1. zirconium trichloride (ZrCl3) (P6_3/mcm), ε_[1-100] = +1.5%, uniaxial: PBE+D3(BJ) (remark: doubtful) density of states within about 0.2 eV of the Fermi energy 0.387 states/eV per atom
2. CsCl-type PtAl, +1.5% biaxial strain in (001), no Poisson relaxation: PBE density of states within about 0.2 eV of the Fermi energy 0.349 states/eV per atom, strain energy 7.882 meV/atom, mean in-plane stress (negative in compression) 5.323 GPa